DFT results

r²SCAN+rVV10 run on BiAsSe (Pnma) finished: bulk-to-shear modulus ratio = 1.39, speed of sound (longitudinal) = 3.00 km/s, transverse wave speed cT = 1.82 km/s, mean sound speed = 2.01 km/s, Debye temperature (ΘD) = 201 K, minimal lattice thermal conductivity (k_min) = 0.42 W/(m K)
r2SCAN run on Sc4RhCu2Al (R-3m) (remark: metallic, and in good metals electrons carry most of the heat) finished: bulk-to-shear modulus ratio = 2.30, speed of sound (longitudinal) = 5.56 km/s, transverse wave speed cT = 2.92 km/s, mean sound speed = 3.26 km/s, Debye temperature (ΘD) = 374 K, minimal lattice thermal conductivity (k_min) = 0.94 W/(m K)
r²SCAN+rVV10 run on BaAg2AlSe4 (#23) (remark: metallic, and in good metals electrons carry most of the heat) finished: bulk-to-shear modulus ratio = 2.50, speed of sound (longitudinal) = 3.63 km/s, transverse wave speed cT = 1.85 km/s, mean sound speed = 2.08 km/s, Debye temperature (ΘD) = 210 K, minimal lattice thermal conductivity (k_min) = 0.47 W/(m K)
r2SCAN run on ScZrAu2Ga2 (P-6m2) (remark: metallic, and in good metals electrons carry most of the heat) finished: bulk-to-shear modulus ratio = 2.23, speed of sound (longitudinal) = 4.41 km/s, transverse wave speed cT = 2.34 km/s, mean sound speed = 2.61 km/s, Debye temperature (ΘD) = 295 K, minimal lattice thermal conductivity (k_min) = 0.73 W/(m K)
r2SCAN run on Mn2Ni3Zn (P4/mmm) (remark: metallic, and in good metals electrons carry most of the heat) finished: bulk-to-shear modulus ratio = 2.04, speed of sound (longitudinal) = 5.70 km/s, transverse wave speed cT = 3.11 km/s, mean sound speed = 3.47 km/s, Debye temperature (ΘD) = 449 K, minimal lattice thermal conductivity (k_min) = 1.3 W/(m K)
r2SCAN run on Si7C (#215) finished: bulk-to-shear modulus ratio = 1.37, speed of sound (longitudinal) = 9.41 km/s, transverse wave speed cT = 5.72 km/s, mean sound speed = 6.32 km/s, Debye temperature (ΘD) = 728 K, minimal lattice thermal conductivity (k_min) = 1.7 W/(m K)
r2SCAN run on Pt3In8Ga (#221) (remark: metallic, and in good metals electrons carry most of the heat) finished: bulk-to-shear modulus ratio = 2.79, speed of sound (longitudinal) = 3.67 km/s, transverse wave speed cT = 1.81 km/s, mean sound speed = 2.03 km/s, Debye temperature (ΘD) = 215 K, minimal lattice thermal conductivity (k_min) = 0.51 W/(m K)
r2SCAN run on CaCuGa2 (#63) (remark: metallic, and in good metals electrons carry most of the heat) finished: bulk-to-shear modulus ratio = 1.65, speed of sound (longitudinal) = 4.28 km/s, transverse wave speed cT = 2.48 km/s, mean sound speed = 2.75 km/s, Debye temperature (ΘD) = 310 K, minimal lattice thermal conductivity (k_min) = 0.74 W/(m K)
r²SCAN+rVV10 run on Cs2HgI4 (P21/m) finished: bulk-to-shear modulus ratio = 2.70, speed of sound (longitudinal) = 1.81 km/s, transverse wave speed cT = 0.90 km/s, mean sound speed = 1.01 km/s, Debye temperature (ΘD) = 83 K, minimal lattice thermal conductivity (k_min) = 0.15 W/(m K)
r2SCAN run on CuPt-ordered Ga2AsP (R3m) finished: bulk-to-shear modulus ratio = 1.52, speed of sound (longitudinal) = 5.61 km/s, transverse wave speed cT = 3.33 km/s, mean sound speed = 3.68 km/s, Debye temperature (ΘD) = 395 K, minimal lattice thermal conductivity (k_min) = 0.88 W/(m K)
r2SCAN run on BaAu4Si2 (Cmmm) (remark: metallic, and in good metals electrons carry most of the heat) finished: bulk-to-shear modulus ratio = 2.34, speed of sound (longitudinal) = 3.26 km/s, transverse wave speed cT = 1.70 km/s, mean sound speed = 1.90 km/s, Debye temperature (ΘD) = 207 K, minimal lattice thermal conductivity (k_min) = 0.50 W/(m K)
r2SCAN run on PrPt (#63) (remark: metallic, and in good metals electrons carry most of the heat) finished: bulk-to-shear modulus ratio = 3.24, speed of sound (longitudinal) = 3.48 km/s, transverse wave speed cT = 1.63 km/s, mean sound speed = 1.83 km/s, Debye temperature (ΘD) = 187 K, minimal lattice thermal conductivity (k_min) = 0.44 W/(m K)
r²SCAN+rVV10 run on Y4SiSb2 (#122) (remark: metallic, and in good metals electrons carry most of the heat) finished: bulk-to-shear modulus ratio = 1.82, speed of sound (longitudinal) = 4.67 km/s, transverse wave speed cT = 2.63 km/s, mean sound speed = 2.93 km/s, Debye temperature (ΘD) = 292 K, minimal lattice thermal conductivity (k_min) = 0.62 W/(m K)
r²SCAN+U run on SrLa2Mn3O9 (#164) (remark: metallic, and in good metals electrons carry most of the heat) finished: bulk-to-shear modulus ratio = 1.78, speed of sound (longitudinal) = 7.12 km/s, transverse wave speed cT = 4.03 km/s, mean sound speed = 4.49 km/s, Debye temperature (ΘD) = 589 K, minimal lattice thermal conductivity (k_min) = 1.6 W/(m K)
r²SCAN+rVV10 run on La3SnS2 (#71) (remark: metallic, and in good metals electrons carry most of the heat) finished: bulk-to-shear modulus ratio = 1.79, speed of sound (longitudinal) = 4.52 km/s, transverse wave speed cT = 2.56 km/s, mean sound speed = 2.84 km/s, Debye temperature (ΘD) = 277 K, minimal lattice thermal conductivity (k_min) = 0.57 W/(m K)
r²SCAN+rVV10 run on Cu2CdGeTe4 (I-42m) finished: bulk-to-shear modulus ratio = 2.41, speed of sound (longitudinal) = 3.73 km/s, transverse wave speed cT = 1.93 km/s, mean sound speed = 2.16 km/s, Debye temperature (ΘD) = 211 K, minimal lattice thermal conductivity (k_min) = 0.46 W/(m K)
r2SCAN run on Ba4Pt3Ag (#25) (remark: metallic, and in good metals electrons carry most of the heat) finished: bulk-to-shear modulus ratio = 2.49, speed of sound (longitudinal) = 2.73 km/s, transverse wave speed cT = 1.40 km/s, mean sound speed = 1.56 km/s, Debye temperature (ΘD) = 148 K, minimal lattice thermal conductivity (k_min) = 0.31 W/(m K)
r2SCAN run on Li3Sr2TaN4 (#58) finished: bulk-to-shear modulus ratio = 1.68, speed of sound (longitudinal) = 5.61 km/s, transverse wave speed cT = 3.23 km/s, mean sound speed = 3.59 km/s, Debye temperature (ΘD) = 447 K, minimal lattice thermal conductivity (k_min) = 1.2 W/(m K)
r²SCAN+U run on Sr2Co(BO3)2 (C2/m) finished: bulk-to-shear modulus ratio = 2.26, speed of sound (longitudinal) = 6.17 km/s, transverse wave speed cT = 3.25 km/s, mean sound speed = 3.64 km/s, Debye temperature (ΘD) = 481 K, minimal lattice thermal conductivity (k_min) = 1.4 W/(m K)
r2SCAN run on EuCuSeF (P4/nmm) finished: bulk-to-shear modulus ratio = 2.40, speed of sound (longitudinal) = 3.82 km/s, transverse wave speed cT = 1.98 km/s, mean sound speed = 2.21 km/s, Debye temperature (ΘD) = 253 K, minimal lattice thermal conductivity (k_min) = 0.64 W/(m K)
r²SCAN+rVV10 run on PbMg2Cl6 (#162) finished: bulk-to-shear modulus ratio = 2.51, speed of sound (longitudinal) = 4.24 km/s, transverse wave speed cT = 2.16 km/s, mean sound speed = 2.42 km/s, Debye temperature (ΘD) = 247 K, minimal lattice thermal conductivity (k_min) = 0.56 W/(m K)
r2SCAN run on double perovskite Ba2MgMoO6 finished: bulk-to-shear modulus ratio = 1.64, speed of sound (longitudinal) = 6.30 km/s, transverse wave speed cT = 3.65 km/s, mean sound speed = 4.05 km/s, Debye temperature (ΘD) = 510 K, minimal lattice thermal conductivity (k_min) = 1.3 W/(m K)
r²SCAN+rVV10 run on C10H8Br2N2Pb (C2/c) finished: bulk-to-shear modulus ratio = 3.88, speed of sound (longitudinal) = 2.38 km/s, transverse wave speed cT = 1.04 km/s, mean sound speed = 1.17 km/s, Debye temperature (ΘD) = 148 K, minimal lattice thermal conductivity (k_min) = 0.44 W/(m K)
r2SCAN run on Sr4Al5 (#194) (remark: metallic, and in good metals electrons carry most of the heat) finished: bulk-to-shear modulus ratio = 1.44, speed of sound (longitudinal) = 4.78 km/s, transverse wave speed cT = 2.87 km/s, mean sound speed = 3.17 km/s, Debye temperature (ΘD) = 309 K, minimal lattice thermal conductivity (k_min) = 0.62 W/(m K)